Relaxed structures from a DFT study of these cases:
- a 2-atom Nb cluster on bare CoSi2(111), ending in a Si-Co-Si trilayer
- a single Nb adatom on bare CoSi2(111), ending in a Si-Co-Si trilayer
- a 3-atom Nb cluster on bare CoSi2(111), ending in a Si-Co-Si trilayer
- a 4-atom Nb cluster on bare CoSi2(111), ending in a Si-Co-Si trilayer
- a 5-atom Nb cluster on bare CoSi2(111), ending in a Si-Co-Si trilayer
- a 6-atom Nb cluster on bare CoSi2(111), ending in a Si-Co-Si trilayer

They can include metastable forms and reference structures, such as a clean host or a free molecule. Learned potentials proposed many of the starting structures, and made any amorphous part.

A slab (Co27Nb5Si54), relaxed in r2SCAN+rVV10 with the first 27 atoms held:
86
Lattice="11.2586 0 0 -5.6293 9.7502 0 0 0 26.1" pbc="T T F"
Si 0 0 2
Si 3.753 0 2
Si 7.506 0 2
Si -1.876 3.25 2
Si 1.876 3.25 2
Si 5.629 3.25 2
Si -3.753 6.5 2
Si 0 6.5 2
Si 3.753 6.5 2
Co 0 2.167 2.766
Co 3.753 2.167 2.766
Co 7.506 2.167 2.766
Co -1.876 5.417 2.766
Co 1.876 5.417 2.766
Co 5.629 5.417 2.766
Co -3.753 8.667 2.766
Co 0 8.667 2.766
Co 3.753 8.667 2.766
Si 1.876 1.083 3.532
Si 5.629 1.083 3.532
Si 9.382 1.083 3.532
Si 0 4.333 3.532
Si 3.753 4.333 3.532
Si 7.506 4.333 3.532
Si -1.876 7.584 3.532
Si 1.876 7.584 3.532
Si 5.629 7.584 3.532
Si -0.002 2.176 5.034
Si 3.763 2.161 5.011
Si 7.49 2.181 5.031
Si -1.896 5.428 5.022
Si 1.867 5.414 5.034
Si 5.65 5.403 5.022
Si -3.73 8.656 5.022
Si -0.02 8.673 5.031
Si 3.75 8.668 5.033
Co 1.904 1.076 5.822
Co 3.773 4.313 5.822
Co 5.647 7.573 5.824
Co 5.613 1.093 5.865
Co 9.367 1.097 5.86
Co -0.028 4.349 5.867
Co 7.504 4.324 5.89
Co -1.869 7.589 5.89
Co 1.857 7.59 5.86
Si 1.867 3.256 6.545
Si 0.019 0.01 6.575
Si 3.754 6.479 6.575
Si 7.477 0.016 6.653
Si -1.885 3.273 6.686
Si 5.639 3.252 6.689
Si -3.712 6.477 6.677
Si -0.024 6.496 6.686
Si -1.873 9.741 6.689
Si 5.737 7.521 8.04
Si 1.878 1.042 8.087
Si 5.645 1.074 8.095
Si 9.353 1.178 8.085
Si 3.79 4.352 8.087
Si 1.78 7.562 8.085
Si 7.505 4.331 8.19
Si -0.064 4.37 8.162
Si -1.875 7.585 8.19
Co 1.829 3.277 8.789
Co 3.793 6.472 8.873
Co -5.585 9.73 8.873
Co 7.464 0.024 9.043
Co -3.748 6.497 9.036
Si 3.74 8.674 9.007
Co 3.783 0.009 9.066
Co 5.636 3.219 9.066
Co 9.358 3.223 9.076
Co 0.011 6.535 9.076
Si 3.551 2.284 9.473
Si 0.089 2.21 9.62
Si 1.884 5.318 9.62
Si -1.876 5.416 9.605
Si 5.634 5.356 9.706
Si -3.698 8.693 9.706
Si 7.568 2.251 10.009
Si -0.042 8.571 10.009
Nb 5.348 7.746 10.671
Nb 9.572 0.689 10.752
Nb 5.309 1.268 10.763
Nb 2.313 7.616 10.752
Nb 7.174 0.191 11.735

A slab (Co27Nb5Si54, net moment 0.9 μB), relaxed in r2SCAN+rVV10 with the first 27 atoms held:
86
Lattice="11.2586 0 0 -5.6293 9.7502 0 0 0 26.1" pbc="T T F"
Si 0 0 2
Si 3.753 0 2
Si 7.506 0 2
Si -1.876 3.25 2
Si 1.876 3.25 2
Si 5.629 3.25 2
Si -3.753 6.5 2
Si 0 6.5 2
Si 3.753 6.5 2
Co 0 2.167 2.766
Co 3.753 2.167 2.766
Co 7.506 2.167 2.766
Co -1.876 5.417 2.766
Co 1.876 5.417 2.766
Co 5.629 5.417 2.766
Co -3.753 8.667 2.766
Co 0 8.667 2.766
Co 3.753 8.667 2.766
Si 1.876 1.083 3.532
Si 5.629 1.083 3.532
Si 9.382 1.083 3.532
Si 0 4.333 3.532
Si 3.753 4.333 3.532
Si 7.506 4.333 3.532
Si -1.876 7.584 3.532
Si 1.876 7.584 3.532
Si 5.629 7.584 3.532
Si 0.009 2.161 5.029
Si 3.748 2.155 5.024
Si 7.518 2.161 5.036
Si -1.882 5.444 5.032
Si 1.88 5.423 5.023
Si 5.636 5.423 5.032
Si -3.751 8.685 5.022
Si -0.021 8.662 5.026
Si 3.768 8.673 5.033
Co -0.004 4.348 5.819
Co 3.755 4.321 5.83
Co 1.871 7.6 5.824
Co 1.889 1.081 5.879
Co 5.631 1.068 5.856
Co 9.395 1.077 5.86
Co 7.511 4.34 5.865
Co -1.906 7.608 5.894
Co 5.652 7.589 5.856
Si -1.853 3.244 6.641
Si 5.627 3.237 6.634
Si 1.853 3.256 6.608
Si -0.006 6.513 6.588
Si 3.738 6.501 6.584
Si 0.018 0.009 6.684
Si 3.747 0.014 6.709
Si -3.752 6.499 6.702
Si 1.901 9.747 6.656
Si 5.647 1.055 8.066
Si 9.424 1.065 8.126
Si 3.73 4.3 8.07
Si 7.534 4.313 8.086
Si -0.023 4.368 8.093
Si 1.885 7.621 8.107
Si 5.633 7.616 8.096
Si 1.882 1.087 8.167
Si -1.948 7.632 8.194
Co 1.846 3.292 8.903
Co 3.749 6.528 8.883
Co -0.035 6.569 8.853
Co 5.676 3.181 8.973
Co -1.827 3.278 8.958
Co 1.902 9.735 9.006
Co 5.63 9.732 9.046
Co 3.773 0.082 9.094
Co 7.442 6.465 9.103
Si 0.017 2.168 9.518
Si 5.447 5.286 9.515
Si 1.772 5.46 9.491
Si -1.758 5.478 9.675
Si 0.024 8.597 9.708
Si -3.685 8.745 9.698
Si 7.864 2.014 9.791
Si 3.694 8.673 9.77
Si 3.554 2.353 9.861
Nb 5.644 1.258 10.631
Nb 7.457 4.31 10.709
Nb 5.668 7.419 10.799
Nb 3.587 5.892 11.301
Nb 5.037 3.927 11.653

A slab (Co27Nb5Si54, net moment 2 μB), relaxed in r2SCAN+rVV10 with the first 27 atoms held:
86
Lattice="11.2586 0 0 -5.6293 9.7502 0 0 0 26.1" pbc="T T F"
Si 0 0 2
Si 3.753 0 2
Si 7.506 0 2
Si -1.876 3.25 2
Si 1.876 3.25 2
Si 5.629 3.25 2
Si -3.753 6.5 2
Si 0 6.5 2
Si 3.753 6.5 2
Co 0 2.167 2.766
Co 3.753 2.167 2.766
Co 7.506 2.167 2.766
Co -1.876 5.417 2.766
Co 1.876 5.417 2.766
Co 5.629 5.417 2.766
Co -3.753 8.667 2.766
Co 0 8.667 2.766
Co 3.753 8.667 2.766
Si 1.876 1.083 3.532
Si 5.629 1.083 3.532
Si 9.382 1.083 3.532
Si 0 4.333 3.532
Si 3.753 4.333 3.532
Si 7.506 4.333 3.532
Si -1.876 7.584 3.532
Si 1.876 7.584 3.532
Si 5.629 7.584 3.532
Si 0.011 2.178 5.029
Si 3.742 2.178 5.029
Si 7.506 2.173 5.032
Si -1.869 5.42 5.031
Si 1.876 5.413 5.026
Si 5.622 5.42 5.031
Si -3.753 8.675 5.031
Si 0.01 8.654 5.029
Si 3.743 8.654 5.028
Co 5.625 1.075 5.828
Co 9.387 1.075 5.828
Co 0.001 4.349 5.849
Co 3.751 4.349 5.849
Co 7.506 4.343 5.846
Co 1.876 1.085 5.857
Co -1.871 7.588 5.867
Co 1.876 7.566 5.882
Co 5.624 7.588 5.867
Si 7.506 0.001 6.585
Si -1.869 3.238 6.613
Si 5.622 3.238 6.613
Si 0.003 0.021 6.662
Si 3.749 0.021 6.662
Si 1.876 3.265 6.662
Si 0.003 6.494 6.697
Si 3.75 6.494 6.697
Si 7.506 6.497 6.667
Si 1.876 1.102 8.128
Si 5.605 1.066 8.106
Si 9.407 1.066 8.106
Si -0.001 4.342 8.131
Si 3.753 4.343 8.131
Si 7.506 4.351 8.108
Si -1.884 7.6 8.081
Si 5.636 7.601 8.081
Si 1.876 7.525 8.181
Co 5.617 3.205 8.928
Co 9.394 3.205 8.928
Co 1.876 9.736 8.852
Co 3.774 0.014 9.007
Co 11.237 0.014 9.007
Co 1.876 3.261 8.969
Co -3.753 6.543 9.025
Co -0.045 6.492 9.058
Co 3.798 6.492 9.058
Si 7.506 2.114 9.557
Si 0.018 2.185 9.584
Si 3.734 2.185 9.584
Si 1.876 5.401 9.595
Si -1.897 5.25 9.729
Si 5.649 5.25 9.729
Si 0.115 8.734 9.708
Si 3.638 8.734 9.708
Si -3.753 9.056 9.859
Nb -1.917 7.564 10.655
Nb 5.671 7.564 10.655
Nb 6.241 3.361 11.442
Nb 8.771 3.361 11.442
Nb 7.506 5.592 11.619

A slab (Co27Nb5Si54), relaxed in RPBE with the first 27 atoms held:
86
Lattice="11.2586 0 0 -5.6293 9.7502 0 0 0 26.1" pbc="T T F"
Si 0 0 2
Si 3.753 0 2
Si 7.506 0 2
Si -1.876 3.25 2
Si 1.876 3.25 2
Si 5.629 3.25 2
Si -3.753 6.5 2
Si 0 6.5 2
Si 3.753 6.5 2
Co 0 2.167 2.766
Co 3.753 2.167 2.766
Co 7.506 2.167 2.766
Co -1.876 5.417 2.766
Co 1.876 5.417 2.766
Co 5.629 5.417 2.766
Co -3.753 8.667 2.766
Co 0 8.667 2.766
Co 3.753 8.667 2.766
Si 1.876 1.083 3.532
Si 5.629 1.083 3.532
Si 9.382 1.083 3.532
Si 0 4.333 3.532
Si 3.753 4.333 3.532
Si 7.506 4.333 3.532
Si -1.876 7.584 3.532
Si 1.876 7.584 3.532
Si 5.629 7.584 3.532
Si 3.764 2.16 5.034
Si -1.896 5.428 5.048
Si 5.652 5.405 5.049
Si -3.731 8.653 5.049
Si 0.001 2.172 5.072
Si 7.487 2.178 5.058
Si 1.872 5.413 5.072
Si -0.02 8.678 5.058
Si 3.748 8.669 5.07
Co 1.915 1.068 5.889
Co 5.61 1.095 5.944
Co 9.361 1.099 5.938
Co 3.785 4.307 5.889
Co -0.032 4.352 5.941
Co 1.852 7.594 5.938
Co 5.647 7.573 5.894
Co 7.507 4.325 5.956
Co -1.869 7.586 5.956
Si 1.869 3.254 6.646
Si 0.017 0.013 6.68
Si 3.75 6.479 6.679
Si 7.474 0.018 6.78
Si 5.65 3.249 6.811
Si -1.886 3.274 6.796
Si -3.713 6.477 6.782
Si -0.026 6.496 6.796
Si -1.865 9.733 6.81
Si 1.898 1.036 8.198
Si 5.634 1.081 8.232
Si 9.341 1.181 8.21
Si 3.804 4.339 8.198
Si 5.733 7.523 8.165
Si 1.771 7.57 8.21
Si 7.506 4.334 8.294
Si -0.073 4.376 8.287
Si -1.876 7.583 8.295
Co 1.834 3.275 8.924
Co 3.786 6.46 9.008
Co -5.578 9.741 9.009
Co 7.43 0.044 9.235
Co 5.671 3.209 9.247
Co -3.745 6.496 9.181
Si 3.735 8.677 9.151
Co -1.82 9.734 9.246
Co 9.336 3.216 9.254
Co 0.007 6.557 9.254
Si 3.567 2.274 9.656
Si 0.098 2.215 9.805
Si 1.884 5.308 9.804
Si -1.875 5.416 9.807
Si 5.625 5.378 9.892
Si -3.721 8.691 9.893
Si 7.569 2.257 10.324
Si -0.047 8.566 10.324
Nb 9.588 0.667 10.944
Nb 2.34 7.613 10.944
Nb 5.305 7.771 10.897
Nb 5.281 1.284 11.056
Nb 7.189 0.183 11.993

A slab (Co27Nb5Si54), relaxed in RPBE with the first 27 atoms held:
86
Lattice="11.2586 0 0 -5.6293 9.7502 0 0 0 26.1" pbc="T T F"
Si 0 0 2
Si 3.753 0 2
Si 7.506 0 2
Si -1.876 3.25 2
Si 1.876 3.25 2
Si 5.629 3.25 2
Si -3.753 6.5 2
Si 0 6.5 2
Si 3.753 6.5 2
Co 0 2.167 2.766
Co 3.753 2.167 2.766
Co 7.506 2.167 2.766
Co -1.876 5.417 2.766
Co 1.876 5.417 2.766
Co 5.629 5.417 2.766
Co -3.753 8.667 2.766
Co 0 8.667 2.766
Co 3.753 8.667 2.766
Si 1.876 1.083 3.532
Si 5.629 1.083 3.532
Si 9.382 1.083 3.532
Si 0 4.333 3.532
Si 3.753 4.333 3.532
Si 7.506 4.333 3.532
Si -1.876 7.584 3.532
Si 1.876 7.584 3.532
Si 5.629 7.584 3.532
Si -3.734 8.678 5.042
Si -0.011 2.164 5.058
Si 3.74 2.151 5.057
Si 7.503 2.165 5.058
Si -1.884 5.409 5.058
Si 1.877 5.417 5.069
Si 5.649 5.42 5.06
Si -0.02 8.664 5.058
Si 3.766 8.682 5.061
Co 1.857 1.07 5.925
Co 5.614 1.075 5.91
Co -0.002 4.332 5.927
Co 3.771 4.325 5.91
Co -1.898 7.573 5.925
Co 1.877 7.603 5.91
Co 5.669 7.606 5.926
Co 9.379 1.083 5.952
Co 7.504 4.331 5.952
Si 1.886 3.231 6.75
Si 3.774 6.513 6.709
Si -0.012 0.023 6.807
Si 7.485 0.039 6.765
Si 5.653 3.213 6.764
Si 9.361 3.238 6.778
Si -3.739 6.478 6.807
Si -0.012 6.518 6.75
Si -1.891 9.742 6.767
Si -0.078 4.288 8.206
Si 3.846 4.291 8.178
Si 5.682 7.614 8.185
Si 1.886 7.686 8.178
Si 1.838 1.083 8.268
Si 5.589 1.06 8.251
Si 9.372 1.095 8.278
Si 7.51 4.319 8.278
Si -1.896 7.551 8.268
Co 1.888 3.229 9.145
Co -0.012 6.521 9.146
Co 3.846 6.554 9.065
Co -1.933 9.718 9.102
Co 7.448 0.005 9.154
Co 5.605 3.197 9.154
Co -1.874 3.251 9.203
Si 1.924 5.445 9.16
Co 7.492 6.484 9.226
Co 5.608 9.747 9.226
Si 7.499 2.163 9.764
Si 0 2.146 9.874
Si 3.747 2.064 9.873
Si -1.895 5.427 9.874
Si -0.092 8.713 9.873
Si -3.699 8.698 9.977
Si 5.863 5.154 10.083
Si 3.642 9.001 10.084
Nb 5.437 7.472 10.81
Nb 0.432 4.583 11.009
Nb 3.474 4.584 10.986
Nb 1.954 7.216 10.986
Nb 2.102 5.547 12.936

A slab (Co27Nb6Si54), relaxed in r2SCAN+rVV10 with the first 27 atoms held:
87
Lattice="11.2586 0 0 -5.6293 9.7502 0 0 0 26.1" pbc="T T F"
Si 0 0 2
Si 3.753 0 2
Si 7.506 0 2
Si -1.876 3.25 2
Si 1.876 3.25 2
Si 5.629 3.25 2
Si -3.753 6.5 2
Si 0 6.5 2
Si 3.753 6.5 2
Co 0 2.167 2.766
Co 3.753 2.167 2.766
Co 7.506 2.167 2.766
Co -1.876 5.417 2.766
Co 1.876 5.417 2.766
Co 5.629 5.417 2.766
Co -3.753 8.667 2.766
Co 0 8.667 2.766
Co 3.753 8.667 2.766
Si 1.876 1.083 3.532
Si 5.629 1.083 3.532
Si 9.382 1.083 3.532
Si 0 4.333 3.532
Si 3.753 4.333 3.532
Si 7.506 4.333 3.532
Si -1.876 7.584 3.532
Si 1.876 7.584 3.532
Si 5.629 7.584 3.532
Si -0.001 2.169 5.031
Si 3.751 2.168 5.03
Si 7.516 2.175 5.035
Si -1.893 5.424 5.033
Si 1.884 5.422 5.035
Si 5.632 5.403 5.034
Si -3.753 8.668 5.03
Si -0.003 8.659 5.035
Si 3.741 8.675 5.035
Co 1.874 1.085 5.84
Co 5.638 1.087 5.819
Co -0.011 4.345 5.819
Co 5.622 7.576 5.818
Co 9.383 1.098 5.87
Co 3.76 4.327 5.867
Co 7.504 4.333 5.886
Co -1.89 7.581 5.869
Co 1.873 7.585 5.874
Si 3.754 0.005 6.617
Si 5.622 3.245 6.644
Si -1.876 3.256 6.647
Si 1.865 3.258 6.615
Si -0.005 6.522 6.648
Si 3.732 6.495 6.647
Si 7.494 6.508 6.641
Si 1.886 9.745 6.646
Si 5.623 9.747 6.619
Si 5.657 1.037 8.014
Si 0.023 4.386 8.012
Si 5.571 7.582 8.013
Si 1.874 1.085 8.085
Si 9.391 1.068 8.141
Si 3.732 4.334 8.139
Si -1.868 7.602 8.141
Si 7.506 4.334 8.161
Si 1.874 7.585 8.167
Co 3.811 0.041 8.961
Co 7.496 0.016 9.012
Co 5.622 3.159 9.008
Co -1.794 3.296 9.011
Co 1.809 3.288 8.959
Co -0.013 6.488 9.015
Co 3.766 6.501 9.012
Co 7.426 6.552 9.004
Co 5.628 9.678 8.963
Si 0.01 1.978 9.694
Si 7.698 2.246 9.677
Si 3.575 2.252 9.69
Si 5.593 5.213 9.673
Si -2.046 5.553 9.679
Si -3.598 8.775 9.693
Si 1.991 5.498 9.754
Si 0.001 8.531 9.753
Si 3.621 8.732 9.759
Nb 5.651 1.147 10.576
Nb -0.065 4.327 10.575
Nb 5.664 7.533 10.576
Nb 0.617 0.276 11.552
Nb 3.202 0.404 11.553
Nb 1.802 2.578 11.554

A slab (Co27Nb6Si54, net moment 3.3 μB), relaxed in r2SCAN+rVV10 with the first 27 atoms held:
87
Lattice="11.2586 0 0 -5.6293 9.7502 0 0 0 26.1" pbc="T T F"
Si 0 0 2
Si 3.753 0 2
Si 7.506 0 2
Si -1.876 3.25 2
Si 1.876 3.25 2
Si 5.629 3.25 2
Si -3.753 6.5 2
Si 0 6.5 2
Si 3.753 6.5 2
Co 0 2.167 2.766
Co 3.753 2.167 2.766
Co 7.506 2.167 2.766
Co -1.876 5.417 2.766
Co 1.876 5.417 2.766
Co 5.629 5.417 2.766
Co -3.753 8.667 2.766
Co 0 8.667 2.766
Co 3.753 8.667 2.766
Si 1.876 1.083 3.532
Si 5.629 1.083 3.532
Si 9.382 1.083 3.532
Si 0 4.333 3.532
Si 3.753 4.333 3.532
Si 7.506 4.333 3.532
Si -1.876 7.584 3.532
Si 1.876 7.584 3.532
Si 5.629 7.584 3.532
Si 0 2.165 5.024
Si 3.751 2.167 5.024
Si 7.518 2.176 5.027
Si -1.89 5.423 5.027
Si 1.888 5.422 5.029
Si 5.631 5.402 5.027
Si -3.751 8.668 5.024
Si -0.001 8.655 5.03
Si 3.743 8.674 5.029
Co 1.876 1.083 5.848
Co 5.638 1.085 5.82
Co -0.006 4.34 5.82
Co 5.627 7.575 5.82
Co 9.383 1.095 5.873
Co 3.762 4.326 5.873
Co 7.506 4.333 5.886
Co -1.887 7.579 5.873
Co 1.876 7.583 5.877
Si 3.76 0.001 6.631
Si 1.871 3.256 6.631
Si 5.626 9.743 6.631
Si 5.629 3.245 6.656
Si -1.872 3.252 6.656
Si 0.001 6.514 6.659
Si 3.741 6.494 6.659
Si 7.501 6.503 6.656
Si 1.887 9.742 6.659
Si 5.656 1.042 8.018
Si 0.022 4.378 8.018
Si 5.58 7.581 8.018
Si 1.876 1.083 8.095
Si 9.388 1.065 8.146
Si 3.734 4.337 8.146
Si -1.864 7.598 8.146
Si 7.506 4.333 8.161
Si 1.876 7.583 8.17
Co 3.817 0.037 8.975
Co 7.486 0.016 9.027
Co 5.626 3.16 9.014
Co -1.797 3.292 9.014
Co 1.812 3.287 8.976
Co -0.004 6.475 9.027
Co 3.776 6.509 9.027
Co 7.429 6.548 9.014
Co 5.629 9.676 8.975
Si 0.01 1.983 9.698
Si 3.589 2.249 9.698
Si 7.694 2.248 9.68
Si 5.605 5.213 9.68
Si -2.041 5.539 9.68
Si -3.599 8.768 9.698
Si 2.007 5.495 9.767
Si 0.002 8.514 9.767
Si 3.62 8.741 9.767
Nb 5.658 1.128 10.594
Nb -0.053 4.335 10.594
Nb 5.654 7.536 10.594
Nb 0.63 0.258 11.558
Nb 3.214 0.416 11.558
Nb 1.785 2.575 11.558

A slab (Co27Nb6Si54, net moment 1.3 μB), relaxed in r2SCAN+rVV10 with the first 27 atoms held:
87
Lattice="11.2586 0 0 -5.6293 9.7502 0 0 0 26.1" pbc="T T F"
Si 0 0 2
Si 3.753 0 2
Si 7.506 0 2
Si -1.876 3.25 2
Si 1.876 3.25 2
Si 5.629 3.25 2
Si -3.753 6.5 2
Si 0 6.5 2
Si 3.753 6.5 2
Co 0 2.167 2.766
Co 3.753 2.167 2.766
Co 7.506 2.167 2.766
Co -1.876 5.417 2.766
Co 1.876 5.417 2.766
Co 5.629 5.417 2.766
Co -3.753 8.667 2.766
Co 0 8.667 2.766
Co 3.753 8.667 2.766
Si 1.876 1.083 3.532
Si 5.629 1.083 3.532
Si 9.382 1.083 3.532
Si 0 4.333 3.532
Si 3.753 4.333 3.532
Si 7.506 4.333 3.532
Si -1.876 7.584 3.532
Si 1.876 7.584 3.532
Si 5.629 7.584 3.532
Si 0.005 2.155 5.027
Si 3.749 2.159 5.025
Si 7.518 2.166 5.034
Si -1.881 5.43 5.032
Si 1.881 5.415 5.025
Si 5.635 5.42 5.027
Si -3.748 8.674 5.02
Si -0.017 8.658 5.031
Si 3.765 8.671 5.03
Co 5.631 1.077 5.842
Co -0.005 4.337 5.826
Co 3.759 4.328 5.837
Co 1.874 7.589 5.83
Co 1.889 1.071 5.865
Co 9.39 1.08 5.864
Co 7.508 4.341 5.878
Co -1.901 7.591 5.896
Co 5.65 7.585 5.851
Si 1.856 3.248 6.607
Si 5.625 3.236 6.639
Si 0 6.504 6.587
Si 3.741 6.511 6.608
Si 1.894 9.745 6.638
Si 0.013 0.011 6.675
Si 3.758 0.005 6.677
Si -1.855 3.242 6.657
Si -3.754 6.501 6.701
Si 5.662 1.067 8.05
Si 1.873 1.082 8.143
Si 9.424 1.07 8.135
Si -0.014 4.327 8.102
Si 3.731 4.317 8.068
Si 7.526 4.327 8.097
Si 1.887 7.608 8.104
Si 5.63 7.619 8.069
Si -1.939 7.599 8.192
Co -0.017 6.506 8.855
Co 3.763 6.548 8.922
Co 3.8 0.056 9.038
Co 5.675 3.183 8.99
Co -1.838 3.267 8.993
Co 1.846 3.27 8.952
Co -5.615 9.746 9.035
Co 1.884 9.734 8.981
Co 7.421 6.475 9.132
Si 1.86 5.485 9.546
Si 0.01 2.161 9.58
Si 3.643 2.268 9.725
Si 5.38 5.252 9.657
Si -1.76 5.47 9.708
Si 0.023 8.534 9.669
Si -3.63 8.792 9.734
Si 7.822 2.01 9.801
Si 3.667 8.735 9.758
Nb 5.655 1.107 10.643
Nb 7.471 4.316 10.685
Nb 5.667 7.529 10.663
Nb 2.266 3.747 11.395
Nb 3.585 5.909 11.494
Nb 4.863 3.646 11.647

A slab (Co27Nb6Si54, net moment 2.3 μB), relaxed in r2SCAN+rVV10 with the first 27 atoms held:
87
Lattice="11.2586 0 0 -5.6293 9.7502 0 0 0 26.1" pbc="T T F"
Si 0 0 2
Si 3.753 0 2
Si 7.506 0 2
Si -1.876 3.25 2
Si 1.876 3.25 2
Si 5.629 3.25 2
Si -3.753 6.5 2
Si 0 6.5 2
Si 3.753 6.5 2
Co 0 2.167 2.766
Co 3.753 2.167 2.766
Co 7.506 2.167 2.766
Co -1.876 5.417 2.766
Co 1.876 5.417 2.766
Co 5.629 5.417 2.766
Co -3.753 8.667 2.766
Co 0 8.667 2.766
Co 3.753 8.667 2.766
Si 1.876 1.083 3.532
Si 5.629 1.083 3.532
Si 9.382 1.083 3.532
Si 0 4.333 3.532
Si 3.753 4.333 3.532
Si 7.506 4.333 3.532
Si -1.876 7.584 3.532
Si 1.876 7.584 3.532
Si 5.629 7.584 3.532
Si 3.747 2.138 5.035
Si -0.01 2.156 5.032
Si 7.505 2.163 5.032
Si -1.882 5.433 5.024
Si 1.882 5.423 5.034
Si 5.658 5.435 5.023
Si -3.737 8.669 5.015
Si -0.015 8.667 5.026
Si 3.758 8.684 5.026
Co -0.007 4.334 5.824
Co 3.788 4.324 5.814
Co 1.863 1.055 5.865
Co 5.612 1.066 5.861
Co 9.383 1.074 5.888
Co 7.509 4.345 5.855
Co -1.889 7.594 5.867
Co 1.876 7.604 5.851
Co 5.654 7.608 5.851
Si 1.885 3.224 6.576
Si 5.662 3.217 6.624
Si 9.365 3.238 6.637
Si -0.021 6.516 6.635
Si 3.775 6.509 6.581
Si -0.01 0.016 6.705
Si 7.488 0.032 6.66
Si -3.737 6.498 6.683
Si -1.889 9.746 6.69
Si -0.069 4.315 8.039
Si 3.837 4.314 8.029
Si 7.529 4.342 8.123
Si 5.663 7.612 8.06
Si 1.863 7.69 8.08
Si 1.837 1.061 8.162
Si 5.6 1.052 8.153
Si 9.368 1.08 8.168
Si -1.891 7.579 8.169
Co 5.625 3.222 8.949
Co 1.889 3.254 8.881
Co 3.79 6.564 8.88
Co 7.447 0.008 9.022
Co -1.866 3.275 8.979
Si 1.906 5.422 9.02
Co -0.005 6.519 8.979
Co 7.49 6.517 9.039
Co -1.93 9.738 9.02
Co 5.613 9.726 9.105
Si 7.516 2.185 9.523
Si -0.093 2.125 9.648
Si -1.936 5.437 9.644
Si 3.839 2.109 9.654
Si -0.061 8.686 9.724
Si 5.92 5.165 9.84
Si -3.703 8.678 9.803
Si 3.618 8.946 9.896
Nb 5.42 7.441 10.606
Nb 3.548 4.52 10.723
Nb 0.327 4.458 10.752
Nb 1.946 7.143 10.8
Nb 1.877 2.317 11.286
Nb 1.981 4.887 12.728

A slab (Co27Nb6Si54, net moment 2.4 μB), relaxed in RPBE with the first 27 atoms held:
87
Lattice="11.2586 0 0 -5.6293 9.7502 0 0 0 26.1" pbc="T T F"
Si 0 0 2
Si 3.753 0 2
Si 7.506 0 2
Si -1.876 3.25 2
Si 1.876 3.25 2
Si 5.629 3.25 2
Si -3.753 6.5 2
Si 0 6.5 2
Si 3.753 6.5 2
Co 0 2.167 2.766
Co 3.753 2.167 2.766
Co 7.506 2.167 2.766
Co -1.876 5.417 2.766
Co 1.876 5.417 2.766
Co 5.629 5.417 2.766
Co -3.753 8.667 2.766
Co 0 8.667 2.766
Co 3.753 8.667 2.766
Si 1.876 1.083 3.532
Si 5.629 1.083 3.532
Si 9.382 1.083 3.532
Si 0 4.333 3.532
Si 3.753 4.333 3.532
Si 7.506 4.333 3.532
Si -1.876 7.584 3.532
Si 1.876 7.584 3.532
Si 5.629 7.584 3.532
Si 0.002 2.164 5.056
Si 3.749 2.166 5.056
Si 7.519 2.175 5.059
Si -1.89 5.424 5.059
Si 1.889 5.421 5.06
Si 5.63 5.401 5.059
Si -3.752 8.67 5.056
Si -0.002 8.654 5.061
Si 3.743 8.675 5.061
Co 1.876 1.083 5.922
Co 5.639 1.083 5.89
Co 9.388 1.095 5.944
Co -0.004 4.342 5.89
Co 3.76 4.323 5.944
Co -1.889 7.582 5.944
Co 1.876 7.583 5.94
Co 5.624 7.576 5.89
Co 7.506 4.333 5.959
Si 3.759 0.004 6.748
Si 1.87 3.253 6.748
Si 5.629 9.743 6.748
Si 5.629 3.241 6.766
Si -1.868 3.254 6.766
Si 0 6.519 6.766
Si 3.737 6.491 6.766
Si 7.498 6.505 6.766
Si 1.892 9.741 6.766
Si 5.663 1.035 8.141
Si 0.025 4.386 8.141
Si 5.571 7.578 8.141
Si 1.876 1.083 8.221
Si 9.395 1.065 8.261
Si 3.731 4.332 8.261
Si 7.506 4.333 8.279
Si -1.867 7.604 8.261
Si 1.876 7.583 8.281
Co 3.821 0.043 9.133
Co 1.805 3.287 9.133
Co 5.632 9.67 9.133
Co 7.497 0.01 9.171
Co 5.621 3.149 9.158
Co -1.785 3.293 9.158
Co -0.005 6.487 9.171
Co 3.766 6.502 9.171
Co 7.422 6.558 9.158
Si 0.007 1.975 9.914
Si 7.705 2.247 9.863
Si 3.583 2.256 9.914
Si 5.599 5.204 9.863
Si -2.046 5.549 9.863
Si -3.591 8.769 9.914
Si 2.003 5.499 9.978
Si 0.008 8.516 9.979
Si 3.618 8.736 9.978
Nb 5.669 1.134 10.794
Nb -0.064 4.342 10.794
Nb 5.653 7.524 10.794
Nb 0.614 0.258 11.782
Nb 3.222 0.403 11.782
Nb 1.793 2.589 11.782
